Simulation summary

Mg2HgO3 [C2/c, monoclinic] was studied in MVS, where its calculated E_g^dir equals 0.859 eV.